Within derived from HSE06, and from the study of doping limits (r2SCAN+rVV10, against HSE06's band edges), In2GeTe (P-4m2) is found to have a Fermi energy range ΔEF between the two doping limits of 0.65 eV.

Within derived from HSE06, and from the study of doping limits (r2SCAN, against HSE06's band edges), AgCu2SbS4 (I-42m) is found to have a Fermi energy range ΔEF between the two doping limits of 1.40 eV.

Within derived from HSE06, and from the study of doping limits (r2SCAN, against HSE06's band edges), kesterite CZTS is found to have a Fermi energy range ΔEF between the two doping limits of 0.64 eV.

Within derived from HSE06, and from the study of doping limits (r2SCAN, against HSE06's band edges), InAlSe3 (P6_1) is found to have a Fermi energy range ΔEF between the two doping limits of 2.01 eV.

Cu2HgGeSeS3 (Cm) was studied in derived from HSE06, and from the study of doping limits (r2SCAN, against HSE06's band edges), where its Fermi energy range ΔEF between the two doping limits equals 0.70 eV.

orthorhombic barium titanate was studied in derived from HSE06, and from the study of doping limits (r2SCAN, against HSE06's band edges), where its Fermi energy range ΔEF between the two doping limits equals 3.40 eV.

Within derived from HSE06, and from the study of doping limits (r2SCAN+rVV10, against HSE06's band edges), Hg3BeTe4 (I-42m) is found to have a Fermi energy range ΔEF between the two doping limits of 1.32 eV.

Within derived from HSE06, and from the study of doping limits (r2SCAN, against HSE06's band edges), pyrochlore cadmium pyrotantalate is found to have a Fermi energy range ΔEF between the two doping limits of 2.33 eV.

RhTaO4 (I4_1md) was studied in derived from HSE06, and from the study of doping limits (r2SCAN, against HSE06's band edges), where its Fermi energy range ΔEF between the two doping limits equals 0.94 eV.

Cu2ZnGeTeSe3 (P1) was studied in derived from HSE06, and from the study of doping limits (r2SCAN+rVV10, against HSE06's band edges), where its Fermi energy range ΔEF between the two doping limits equals 0.48 eV.

Within derived from HSE06, and from the study of doping limits (r2SCAN, against HSE06's band edges), SrAgP (P6_3/mmc) is found to have a Fermi energy range ΔEF between the two doping limits of 1.70 eV.

KMgP (P4/nmm) was studied in derived from HSE06, and from the study of doping limits (r2SCAN+rVV10, against HSE06's band edges), where its Fermi energy range ΔEF between the two doping limits equals 2.92 eV.

Within derived from HSE06, and from the study of doping limits (r2SCAN, against HSE06's band edges), TiSn2O6 (P42/mnm) is found to have a Fermi energy range ΔEF between the two doping limits of 3.05 eV.

Within derived from HSE06, and from the study of doping limits (r2SCAN+rVV10, against HSE06's band edges), GaAsSe (Pnma) is found to have a Fermi energy range ΔEF between the two doping limits of 1.46 eV.

Within derived from HSE06, and from the study of doping limits (r2SCAN+rVV10, against HSE06's band edges), BaIn2Te4 (Cccm) is found to have a Fermi energy range ΔEF between the two doping limits of 1.73 eV.

Sr3Ga2O6 (I4/mmm) was studied in derived from HSE06, and from the study of doping limits (r2SCAN+rVV10, against HSE06's band edges), where its Fermi energy range ΔEF between the two doping limits equals 2.20 eV.